At the DFT (PBEsol) level, Hf0.5Zr0.5O2:Ce (Pca2₁, Ce on 12.5% of cation sites) (stress-free, one quasi-random Hf14Zr14Ce4O64 cell, uniform polarization reversal through the tetragonal structure) (remark: the same calculation in r2SCAN+rVV10 missed its lab check; real films switch at far lower fields) shows a forward intrinsic coercive field (maximum-slope estimate from the switching path) of 9.9 MV/cm and an ideal coercive field from the steepest point of the switching energy profile, backward of 9.2 MV/cm. According to LAK on r²SCAN geometries, an In atom (bonded to 6 O at 2.11 to 2.30 Å) (the higher in coupling of 2 such) in amorphous In-Ga-Zn oxide (In:Ga:Zn = 10:1:1) (defect-free, quenched sample 3) (remark: such values missed their lab check, which had only other elements; a learned potential made the glass) has a quadrupole coupling constant C_Q of ¹¹⁵In of 157 MHz. At the DFT (r2SCAN) level, Re_{Si} in 4H-SiC (on the 2b site with 4 C neighbours at a mean 1.89 Å) (remark: the spin is unsure) shows a Re local moment for q = +1 (PAW sphere) of 1.49 Bohr magnetons and a Re local moment for q = 0 (PAW sphere) of 0.81 Bohr magnetons. At the PBEsol on HSE06 geometries level, the H_{i}–H_{i} center in sinoite (Si2N2O) (charge +1, spin 1/2, about C1 symmetry, nucleus: O with 2 Si at 1.62 to 1.63 Å, 2.22 Å from the atom with the most spin) (remark: this charge is never the stable one) shows a Fermi contact hyperfine coupling a_iso of ¹⁷O of -26.8 MHz, an anisotropic ¹⁷O hyperfine coupling constant b (A∥ = a + 2b) of -8.11 MHz, a ¹⁷O NQCC of -4.90 MHz and an atomic spin population (Voronoi partitioning) of 0.047 electrons. According to LC-ωPBE-D3(BJ)/SMD//B3LYP-D4, the aqueous-phase reaction of HF2⁻ with GeH2(OH)-GeH3 (Ge cluster model) that breaks the Ge-Ge bond (3 further explicit waters, etchant at 1 mol/L, an alternative to the lowest path found, associative path) (remark: this method missed its lab check; ωB97M-V's barriers for Ge and SiGe are far above those from measured etch rates) has a ΔG‡(25 °C, largest rise from reactants or any earlier minimum) of 144.1 kJ/mol. At the r²SCAN+rVV10 level, the reaction N(g) → N(surface) on N-adsorbed Ir(111) (θ = 11.8 N/nm², initially adsorbate-free surface) (0.76 nm² cell) (remark: this method missed its lab check) shows a mean differential reaction energy over the range from zero to this coverage of -4.33 eV. According to HSE06 on r²SCAN+rVV10 geometries, a cubic-derived (Fm-3m) ZrO2 (100) film with 2 layers of metal ions and vacuum on both sides (bare, held to its symmetry) (remark: this method missed its lab check; keeps its phase only while its symmetry is held; the k-mesh can miss a band edge) has an ionisation energy from the bulk band edge (mean of both faces) of 9.24 eV. According to DD-r²SCAN, the Al_{Si}–C_{Si} center in diamond cubic Si (space group #227) (in its lowest form at each charge) has a charge-state -1 relaxation volume, Fermi level pinned to the valence band edge of -20.3 Å^3, a defect relaxation volume in charge state -1 at EF = E_CBM of -17.6 Å^3, a ∂E^f/∂ε_biax, (001) plane, tensile ε > 0, q = -1, EF = VBM of 159 meV/%, a strain derivative of the defect formation energy for uniaxial stress along [110] (tensile strain positive), charge state -1, EF at the VBM, minimum over defect orientations of 70 meV/% and a maximum strain derivative of the defect formation energy over orientations, uniaxial tension along [110], charge state -1, Fermi level at the VBM of 78 meV/%. At the hybrid DFT (HSE06) level, N on O's site in amorphous In-Ga-Zn oxide (In:Ga:Zn = 4:2:3) (at an O site originally bonded to Ga at 1.82 Å, Zn at 1.97 Å, Zn at 2.02 Å, In at 2.26 Å, Fermi level at the conduction band minimum, against ½N2 and ½O2) (remark: a learned potential made the glass; not checked against measurements, and a related check on crystals missed; one site in one model) shows a defect formation energy E^f[X^q] for q = +1 of 5.95 eV and a defect formation energy E^f[X^q] for q = -1 of 4.14 eV. At the LC-ωPBE-D3(BJ)/SMD//B3LYP-D4 level, the reaction in water of the OH⁻ anion with the silicon nitride model compound Si(OH)2F-NHSiH3 to break the Si–N bond (3 further explicit waters, etchant at 1 mol/L, associative path) (remark: this method missed its lab check) shows a ΔG(TS4) vs. separated reactants (Si–N cleavage, 25 °C) of 4.7 kJ/mol and a G(product complex) − G(separated reactants) at 25 °C of -43.8 kJ/mol. At the LAK on r²SCAN geometries level, an In atom (with a share of the trapped electrons; neighbours O at 2.09, 2.14, 2.14 and 2.47 Å; nearest metal In at 3.04 Å; 4.18 Å from the defect) at interstitial H (charge -1; as a hydroxyl; nearest metals In at 2.3 Å, In at 2.6 Å, In at 2.7 Å, In at 2.8 Å and In at 3.0 Å) in amorphous In2O3 (remark: such values missed their lab check, which had only other elements; a learned potential made the glass; it may ionize in a larger cell; metals trap two of the electrons, and in HSE06 such forms are almost never as stable as charge +1; includes a lasting rearrangement of the glass; the sign means little, as η is near 1) shows a quadrupole coupling constant C_Q of ¹¹⁵In of -224 MHz and an electric field gradient asymmetry parameter of 0.89. According to hybrid DFT (HSE06), Sc on Hf's site in HfO2 (space group P42/nmc) (with the pure elements as reservoirs) (remark: a hybrid suits this metal reservoir poorly; not checked against measurements) has a defect formation energy at mid-gap of 0.53 eV, a most stable charge state with the Fermi level at midgap of -1 e, a formation energy E_f of the defect with charge +1 for a Fermi level at the top of the valence band of 0.77 eV and a formation energy E_f of the defect with charge -1 for a Fermi level at the top of the valence band of 3.69 eV. According to r²SCAN on r²SCAN+rVV10 geometries, a surface Mo atom (bonded to O and 10 Mo, and to C of the adsorbate; 0.9 Å below the adsorbate-free surface's top heavy atom) beside intact adsorbed 1,3-dimethylimidazol-2-ylidene on Mo(110)-(2×1) with 0.5 ML of O in threefold hollow sites (coverage 0.89 per nm²) has an atoms-in-molecules (AIM) charge on Mo in the ground state of 0.61 e and a q_Bader(Mo) with the core hole (hole charge included) of 0.17 e. According to hybrid DFT (HSE06), Sc-doped wurtzite GaN with Sc on 50% of cation sites, confined to alternate (0001) planes (stress-free, Ga24Sc24N48 cell) (remark: the same calculation in r2SCAN+rVV10 missed its lab check) has a high-frequency dielectric constant perpendicular to the c axis of 5.65 and a high-frequency dielectric constant parallel to the c axis of 5.48. According to rev-vdW-DF2//r²SCAN+rVV10, the etch step (*O)2(*S)SiF + HF(g) + H2O(g) → (*O)(*S)SiF2 + *OH + H2O(g) (HF breaking the Si-O back bond, with H2O as the proton's relay; S in place of one of the site's O neighbours) on α-cristobalite SiO2(101) with 4.9 Q3 silanols per nm² (1.63 nm² cell) (remark: not checked against measurements) has a ΔEco-ads of the two molecules prior to reaction (negative means binding) of -1.19 eV, a reaction energy from the separated reactants to the separated products of 0.14 eV, a reaction energy ΔE = E(separated products) − E(separated reactants), best site found of -0.26 eV and a ΔE from separated reactants to adsorbed products, prior to desorption of -0.22 eV. According to r²SCAN+rVV10, the reaction AlMe2(OiPr) → AlMe(OiPr)* + Me* (AlMe2(OiPr) = isopropoxodimethylaluminium) at a full inhibitor layer of butanethiol (bound by BuSH → C4H9* + S* + ½ H2; 2.7 per nm²) on bare W(110) (1.48 nm² cell) (remark: not checked against measurements; the inhibitors move aside, over an unknown barrier) has a reaction energy from the separated reactants to the adsorbed products of -0.91 eV. According to r²SCAN+rVV10, atomic N adsorbed on fluorinated anatase TiO2(101), with 5.2 terminal F and 5.2 bridging F per nm² (coverage 0.86 per nm²) (remark: a bond of the surface opens) has a shortest interfacial N-Ti bond, adsorbate N to substrate Ti of 2.01 Å and a shortest interfacial N-O bond, adsorbate N to substrate O of 1.29 Å. At the PBEsol on r²SCAN geometries level, dissolved Mo in HfN (space group Fm-3m) (rich limits set by the pure elements or spontaneous vacancies, ignoring other compounds) (remark: not checked against measurements) shows an equilibrium activation energy for diffusion by the interstitial mechanism, relative to its most stable site (Hf-rich limit) of 9.72 eV and an equilibrium activation energy for diffusion by the interstitial mechanism, relative to its most stable site (N-rich limit) of 11.62 eV. According to r²SCAN-D4/SMD//B3LYP-D4, the oxidation by the HO2⁻ anion in water of the Ge-Si bond in a Ge(OSiH3)(SiH3)2-SiH3 cluster representing SiGe with a native oxide layer (3 further explicit waters, etchant at 1 mol/L, multistep oxidation) (remark: this method missed its lab check) has a Gibbs free energy of the reactant complex relative to the separated reactants at 25 °C of 16.7 kJ/mol, a Gibbs energy change from the separated reactants to the first intermediate (adduct) at 25 °C of 2.2 kJ/mol, a Gibbs energy of the second transition state relative to the separated reactants (Si-O forms and Ge-O breaks, 25 °C) of 19.0 kJ/mol, a Gibbs energy of the second intermediate relative to the separated reactants (with the bond whole, 25 °C) of -0.2 kJ/mol, a Gibbs energy of the third transition state relative to the separated reactants (Ge-O forms, Ge-Si breaks, O-O breaks and H transfer, 25 °C) of -1.2 kJ/mol and a G(product complex) − G(separated reactants) at 25 °C of -433.5 kJ/mol. According to LAK on r²SCAN geometries, an O atom (bonded to 4 In; 2.86 Å from the defect) at an O vacancy (charge +2; the missing O was bonded to 3 In and 1 Zn; nearest metals Zn at 2.1 Å, In at 2.4 Å, In at 2.7 Å, In at 2.8 Å and Ga at 3.2 Å) in amorphous phase of In-Ga-Zn-O with 4:1:1 cation stoichiometry (remark: such values missed their lab check; a learned potential made the glass; includes a lasting rearrangement of the glass) has a ¹⁷O quadrupolar coupling constant C_Q of -1.04 MHz. According to HSE06 on r²SCAN geometries, an O atom (of a hydroxyl; neighbours Zn at 2.09 Å (which has 4 O), Zn at 2.11 Å (4 O), In at 2.26 Å (6 O); H at 0.975 Å; 0.98 Å from the defect) at interstitial H (charge +1; as a hydroxyl; nearest metals Zn at 2.4 Å, In at 2.5 Å, Zn at 2.6 Å, Ga at 3.3 Å and Ga at 3.7 Å) in amorphous InGaZnO4 with a low mass density of 4.75 g cm⁻³ (remark: such values missed their lab check; a learned potential made the glass) has a ¹⁷O quadrupolar coupling constant C_Q of -5.21 MHz and an electric field gradient asymmetry parameter of 0.45. According to PBEsol on HSE06 geometries, the F_{i}–F_{i} center in wurtzite GaN (charge -1, spin 1/2, about Cs symmetry, nucleus: Ga with 4 N at 1.90 to 1.97 Å, 1.9 Å from the atom with the most spin, mean of 2 alike) (remark: the sign means little, as η is near 1) has a ⁶⁹Ga nuclear quadrupole coupling eQV_zz/h of 19.6 MHz. At the DFT (r2SCAN) level, wurtzite-structure GaN containing 4.17 at.% calcium and 4.17 at.% titanium relative to total cations (stress-free, one quasi-random Ga44Ca2Ti2N48 cell) (remark: not checked against measurements) shows an a of 3.213 Å and a lattice parameter c of 5.206 Å. At the ωB97M-V/SMD//B3LYP-D4 with 12 explicit outer waters level, [ZrF3(OH)(H2O)4] dissolved in water (dodecahedral, singlet) shows a net IAO charge on the outer-sphere waters of 0.08 e.